Computed values

Crystal	Symmetry	System	Theory	Result
ZrCo2Si2	I4/mmm	neutral Si vacancy, Si-rich	DFT-r2SCAN	energy of formation with atoms fixed at their unrelaxed positions 4.07 eV; total moment difference (final − initial) 0.0 μ_B
C16H12Ag2N8	P-1	neutral Ag vacancy, Ag-rich	r2SCAN+rVV10	energy of formation with atoms fixed at their unrelaxed positions 1.74 eV; total moment difference (final − initial) 1 μ_B
Bi12TiO20	I23	neutral Bi vacancy, Bi-rich	DFT-r2SCAN	energy of formation with atoms fixed at their unrelaxed positions 8.35 eV; total moment difference (final − initial) 1 μ_B
Pr₂Pd₂In	P4/mbm, #127	neutral In-site vacancy (V_In), μ_In at the In-rich limit	DFT-r2SCAN	energy of formation with atoms fixed at their unrelaxed positions 2.26 eV; change in total magnetic moment excluding 4f moments 0.0 μ_B
LaPd₂In	P6₃/mmc, #194	neutral Pd-site vacancy (V_Pd), μ_Pd at the Pd-rich limit	DFT-r2SCAN	energy of formation with atoms fixed at their unrelaxed positions 1.45 eV; total moment difference (final − initial) 0.0 μ_B
C40 tantalum disilicide	P6₂22, #180	neutral Si-site vacancy (V_Si), μ_Si at the Si-rich limit	DFT-r2SCAN	energy of formation with atoms fixed at their unrelaxed positions 2.38 eV; total moment difference (final − initial) 0.0 μ_B
BaGd₂O₄	Pnma, #62	neutral Ba-site vacancy (V_Ba), μ_Ba at the Ba-rich limit	DFT-r2SCAN	energy of formation with atoms fixed at their unrelaxed positions 9.23 eV; total moment difference (final − initial) 1.9 μ_B
1T-vanadium(IV) sulfide	P3̄m1, #164	neutral S-site vacancy (v_S), μ_S at the S-rich limit	r2SCAN+rVV10	energy of formation with atoms fixed at their unrelaxed positions 2.33 eV; total moment difference (final − initial) 2.1 μ_B